First-principles data

With HSE06, we obtain for an AgGaGeO4(100) slab (I-4) (top layer O, then O and AgGaGe, from the bulk band edges) an electron affinity of 5.74 eV.
With r²SCAN, we obtain for a NdAuIn(11-21) slab (P-62m) (top layer 2 Au, then 2 Nd) a work function of 3.43 eV.